Computed values

Task: estimate the r2SCAN result for half-Heusler NiMgSb (F-43m, no. 216).
Answer: formation enthalpy -0.44 eV/atom

Task: estimate the r2SCAN result for orthorhombic In5Pt2K (Immm, no. 71).
Answer: shear elastic modulus 24 GPa and Young's modulus of elasticity 63 GPa

Task: estimate the r2SCAN+rVV10 result for orthorhombic Ga3LaCaS7 (Cmm2, no. 35).
Answer: shear elastic modulus 23 GPa and Young's modulus of elasticity 61 GPa

Task: estimate the Boltzmann equation in the hybrid HSE06 result for monoclinic MoGdO4Cl (C2/m, no. 12) (remark: without scattering by spins).
Answer: lattice thermal conductivity anisotropy ratio κ_max/κ_min at room temperature (BTE, HSE06) 1.27, smallest eigenvalue of κ_lat (HSE06, phonon BTE, T = 300 K) 1.74 W/mK and direction-averaged lattice thermal conductivity κ_lat at room temperature from the HSE06 phonon BTE 1.90 W/mK

Q: What does r2SCANh give for triclinic SnPO5H (P-1, no. 2)?
A: The net spin moment is 0.00 μB per atom.

Task: estimate the r2SCAN+U result for NiUO4 (Imma).
Answer: volume 12.1 Å3/atom

Task: estimate the Boltzmann equation in the hybrid HSE06 result for monoclinic GeMoO4 (C2/m, no. 12) (temperature: 300) (remark: without scattering by spins).
Answer: direction-averaged lattice thermal conductivity κ_lat at room temperature from the HSE06 phonon BTE 28.85 W/mK, smallest eigenvalue of κ_lat (HSE06, phonon BTE, T = 300 K) 24.09 W/mK and lattice thermal conductivity anisotropy ratio κ_max/κ_min at room temperature (BTE, HSE06) 1.32

Q: What does r2SCAN give for rhombohedral Bi2Ti3 (R-3m, no. 166)?
A: The calculated bandgap is 0.00 eV.

Q: What does r2SCAN+rVV10 give for the (001) surface of Li4Ba3Bi4 (Immm)?
A: The surface formation energy is 0.65 J m⁻².

Q: What does HSE06 give for trigonal Mg3As2?
A: The net spin moment is 0.00 μB per atom.

Q: What does HSE06, of the electrons alone, at long wavelengths give for orthorhombic CdCu2SiTe2S2 (Fmm2, no. 42)?
A: The refractive index anisotropy (Δn) is 0.177 and the refr. index is 2.709.

Q: What does r2SCAN+U give for monoclinic MnCuTeO6 (Pc, no. 7)?
A: The formation enthalpy is -1.28 eV/atom.